Simulation summary

The (041) face of Ca₂Au₃Ga₂ (space group #63) was studied in DFT-PBEsol, where its work function φ equals 3.33 eV.
La3CuSiSe7 (space group P63) was studied in strained cells' levels (r²SCAN, without spin-orbit coupling), where its deformation potential constant E1 for electrons equals 1.6 eV.
Within r²SCAN+rVV10, InSiSb (space group #44) (remark: without scattering by electrons) is found to have a r2SCAN phonon thermal conductivity in the a direction at 300 K from Boltzmann transport theory of 14.51 W m-1 K-1, a lattice thermal conductivity along the b axis at 300 K (BTE, r2SCAN) of 8.28 W m-1 K-1, a c-axis lattice thermal conductivity at 300 K from the Boltzmann transport equation with r2SCAN of 9.91 W m-1 K-1, a direction-averaged phonon thermal conductivity of the isotopically pure crystal at 300 K from the Boltzmann transport equation with r2SCAN of 10.99 W m-1 K-1 and a largest principal value of the r2SCAN BTE lattice thermal conductivity tensor at 300 K of 14.51 W m-1 K-1.
The (110) face of RhCu₄ (space group #87) was studied in DFT (r2SCAN), where its specific surface energy equals 1.87 J/m2.
low cristobalite (silicon dioxide) was studied in hybrid DFT (HSE06), where its theoretical bandgap equals 7.51 eV. In the lab, SiO2 (phase not stated) shows a band gap of 9.0 eV (indirect).
YScO3 (space group Pnma) was studied in hybrid DFT (HSE06), where its largest eigenvalue of the κl tensor at 300 K (HSE06 + BTE) equals 3.52 W m-1 K-1.
Sr₂Ca₂P₂O (space group #139) was studied in DFT (r2SCAN), where its r2SCAN phonon thermal conductivity in the a direction at 300 K from Boltzmann transport theory equals 4.38 W m-1 K-1, its lattice thermal conductivity along the b axis at 300 K (BTE, r2SCAN) equals 4.38 W m-1 K-1, its c-axis lattice thermal conductivity at 300 K from the Boltzmann transport equation with r2SCAN equals 3.62 W m-1 K-1, its phonon mean free path at 50% cumulative lattice thermal conductivity at 300 K (BTE, r2SCAN) equals 44.1 nm, its direction-averaged phonon thermal conductivity of the isotopically pure crystal at 300 K from the Boltzmann transport equation with r2SCAN equals 4.15 W m-1 K-1 and its fractional four-phonon contribution to the inverse lifetime of heat-carrying phonons at 300 K from Boltzmann transport theory at the r2SCAN level equals 8.2 %.
GeTa₂O₆ (space group #15) was studied in hybrid DFT (HSE06), where its theoretical Eg^dir equals 3.46 eV, its theoretical fundamental gap including spin–orbit effects equals 3.40 eV, its mass density equals 7.76 g/cc and its energy above the convex hull of competing phases equals 27 meV atom⁻¹.